Formula; Case; Theory; Strain-induced change in total energy [meV/atom]; Mean in-plane stress (negative in compression) [GPa]
B3 AlSb; under biaxial strain of +3% in the (111) plane; RPBE; 17.39; 2.860